Calculated properties

ordered Hf0.5Zr0.5O2 in Pc, nitrogen interstitial (N_i), overall spin moment 1 μB when the defect charge is +4, 0 μB when it is +3, metastable arrangement when it is +3 | DD-r2SCAN (remark: one charge is never the lowest (negative U); an unsure charge correction) | ΔQ (+4/+3): 3.09 amu^½ Å | maximum displacement of any atom between the q = +4 and q = +3 geometries: 0.40 Å
diamond-cubic germanium, indium substitutional neighboring an indium substitutional (In_Ge–In_Ge), net magnetization 0 μB (q = 0), 1 μB (q = -1) | DD-r2SCAN (remark: the pair isn't bound at some charges) | ΔQ (0/-1): 2.02 amu^½ Å | maximum displacement of any atom between the q = 0 and q = -1 geometries: 0.09 Å
CuAu-type In0.5Ga0.5As, silver at the gallium position (Ag_Ga), net magnetization 1 μB (q = -1), 0 μB (q = -2) | DFT (r2SCAN) (remark: one charge would lose its carrier to a band) | ΔQ (-1/-2): 2.04 amu^½ Å | maximum displacement of any atom between the q = -1 and q = -2 geometries: 0.07 Å
sphalerite-type cadmium(II) telluride, native tellurium interstitial (Te_i), net magnetization 0 μB (q = +2), 1 μB (q = +1) | DFT (r2SCAN) (remark: the same atoms are lower as another defect; one charge would lose its carrier to a band) | ΔQ (+2/+1): 18.78 amu^½ Å | maximum displacement of any atom between the q = +2 and q = +1 geometries: 1.32 Å
m-hafnium dioxide, copper interstitial neighboring lanthanum at the hafnium position (Cu_i–La_Hf), overall spin moment 0 μB when the defect charge is +2, 1 μB when it is +1, metastable arrangement when it is +1 | DD-r2SCAN | ΔQ (+2/+1): 2.05 amu^½ Å | maximum displacement of any atom between the q = +2 and q = +1 geometries: 0.11 Å
hydrogen interstitial close to the amorphous Al2O3/amorphous Si3N4 interface, site in a-Si3N4 at 3.8 Å from interface no. 2, bound to 1 N in the +1 state and to 1 Si in the -1 state | hybrid DFT (HSE06) (remark: one site in one model; a metastable level; its rebonding leaves an atom further out short of a bond; the H stays a proton, with its electrons on the stack's own atoms; this method missed its lab check; includes rebonding) | ΔQ (+1/0): 5.0 amu^½ Å
α-Al2O3 in R-3c, As on Al's site, net spin 0 μB at charge +2 and 1 μB at charge +1 | hybrid DFT (HSE06) (remark: one charge is never the lowest (negative U)) | ΔQ (+2/+1): 1.66 amu^½ Å | maximum displacement of any atom between the q = +2 and q = +1 geometries: 0.17 Å
4H-carborundum in P6_3mc, vacancy on the carbon sublattice neighboring vanadium at the silicon position, hh configuration (C at an h site, Si at an h site), magnetic moment 1 μB in charge state 0 and 0 μB in charge state -1 | DFT (r2SCAN) (remark: the spin is unsure) | ΔQ (0/-1): 1.33 amu^½ Å | maximum displacement of any atom between the q = 0 and q = -1 geometries: 0.11 Å
w-aluminium nitride, lithium at the aluminum position (Li_Al), net magnetization 1 μB (q = -1), 0 μB (q = -2) | DD-r2SCAN | ΔQ (-1/-2): 1.20 amu^½ Å | maximum displacement of any atom between the q = -1 and q = -2 geometries: 0.26 Å
interstitial O atom in the vicinity of the SiO2/Si3N4 interface, z = 1.4 Å into a-Si3N4 (z = 0 at interface 2), nearest bonded atoms 2 Si at q = +2 and 2 Si at q = -2 | hybrid DFT (HSE06) (remark: one site in one model; a metastable level; its depth differs with its charge; this method missed its lab check; includes rebonding) | ΔQ (0/-1): 16.7 amu^½ Å
interstitial O near the interface of amorphous Al2O3 on amorphous SiO2, 2.0 Å into the amorphous Al2O3 from interface 1, bonded to 3 Al at charge +2, bonded to 4 Al at charge -2 | hybrid DFT (HSE06) (remark: one site in one model; a metastable level; includes a wider rearrangement of the stack; the defect moves or rebonds away from this site; not converged with the cell's size; this method missed its lab check; includes rebonding) | ΔQ (0/-1): 26.9 amu^½ Å
ZB gallium(III) arsenide, vacancy on the gallium sublattice neighboring beryllium at the gallium position (V_Ga–Be_Ga), overall spin moment 3 μB when the defect charge is -1, 2 μB when it is -2, metastable arrangement when it is -1 | DFT (r2SCAN) (remark: the spin is unsure; the pair isn't bound at some charges) | ΔQ (-1/-2): 2.47 amu^½ Å | maximum displacement of any atom between the q = -1 and q = -2 geometries: 0.13 Å
wurtzite gallium(III) nitride, vacancy on the nitrogen sublattice neighboring manganese at the gallium position (V_N–Mn_Ga), net magnetization 3 μB (q = +2), 4 μB (q = +1) | DD-r2SCAN | ΔQ (+2/+1): 1.94 amu^½ Å | maximum displacement of any atom between the q = +2 and q = +1 geometries: 0.17 Å
bromellite (beryllia), vacancy on the beryllium sublattice (V_Be), net magnetization 1 μB (q = -1), 0 μB (q = -2) | DD-r2SCAN | ΔQ (-1/-2): 0.94 amu^½ Å | maximum displacement of any atom between the q = -1 and q = -2 geometries: 0.14 Å
hexagonal lanthanum(III) oxide in P-3m1, nitrogen at the oxygen position (N_O), overall spin moment 1 μB when the defect charge is +6, 0 μB when it is +5, metastable arrangement when it is +5 | hybrid DFT (HSE06) (remark: it has rearranged away from the named sites; one charge is never the lowest (negative U); an unsure charge correction) | ΔQ (+6/+5): 3.25 amu^½ Å | maximum displacement of any atom between the q = +6 and q = +5 geometries: 0.16 Å
oxygen interstitial close to the amorphous HfO2/amorphous InGaZn4O7 interface, 0.3 Å into amorphous HfO2 from interface 2, bonded to 1 O at charge +2 and to 1 Hf + 1 In + 1 Zn at charge -2 | hybrid DFT (HSE06) (remark: one site in one model; a metastable level; includes a wider rearrangement of the stack; the defect moves or rebonds away from this site; not converged with the cell's size; this method missed its lab check; includes rebonding) | ΔQ (0/-1): 6.5 amu^½ Å